Calculated properties

A Si atom (in C6H15O3Si; bonded to 3 O, and to O of the surface) of reacted Si(OEt)4 (split into C6H15O3Si (on Hf and O) and C2H5O (on Hf)) on (001) facet of monoclinic-phase HfO2, fluorinated to 7.6 bridging F per nm² (0.95 nm⁻² coverage) was studied in r²SCAN+rVV10 (remark: one of several forms of this termination; the surface is metastable, as it has a lower form; other products may be lower), where its minimum bond distance r_min(Si–O) equals 1.60 Å, its maximum Si–O bond length equals 1.68 Å, its distance from adsorbate Si to the bonded surface O atom equals 1.64 Å and its vertical position with respect to the top non-H surface atom prior to adsorption equals 1.3 Å.
Within r²SCAN+rVV10, a Si atom (bonded to 4 O) of intact adsorbed Si(OEt)4 on Cu(111) (clean surface) (0.67 nm⁻² coverage) is found to have a minimum bond distance r_min(Si–O) of 1.62 Å, a maximum Si–O bond length of 1.63 Å and a vertical position with respect to the top non-H surface atom prior to adsorption of 3.0 Å.